Calculated properties

ZrSiS (P4/nmm) was studied in r2SCAN meta-GGA, where its net magnetic moment equals 0.0 μB per atom.
Within r2SCAN+rVV10, Pt1 S4 Se4 Sn3 (P-3m1) (temperature: 300) is found to have a lattice thermal conductivity along c at 300 K by the Boltzmann equation in r2SCAN of 0.56 W/(m K).
Within r2SCAN meta-GGA, Cu1 Fe1 Li1 S4 Sn1 (I-4) is found to have a volume of 20 Å³ per atom.
Within r2SCAN, with a whole hole, beta-SO3 (element: S, hole: whole) is found to have a first inflection of the S K edge with a whole hole of 2478.7 eV, a first peak of the S K edge with a whole hole of 2479.2 eV, a cross-section at the first peak of the S K edge with a whole hole of 0.644 Mb and a tallest peak of the S K edge with a whole hole of 2479.2 eV.
VTc2Si (P4/mmm) (spin-orbit: if heavy) was studied in isotropic Eliashberg theory in r2SCAN, where its superconducting temperature by isotropic Eliashberg theory in r2SCAN, with any correction for spin-orbit coupling equals 1.5 K.
Lu2Hf2N3 (C2/m) was studied in r2SCAN meta-GGA, where its net magnetic moment equals 0.0 μB per atom.
The (110) surface of GdFeNi4 (Cmmm) was studied in r2SCAN meta-GGA, where its surface energy equals 2.0 J/m².
C3 Mg4 N13 Zr12 (R-3m) was studied in r2SCAN meta-GGA, where its ratio of the second-greatest to the greatest of the three principal plasma energies equals 1, its share of sunlight that a flat surface absorbs equals 54 %, its transmittance of daylight through a film 200 nm thick equals 9 %, its plasmonic quality −ε1/ε2 at 555 nm equals 0.00, its reflectance at 555 nm equals 9 % and its contrast of the reflectance between polarisations at 555 nm equals 0 points.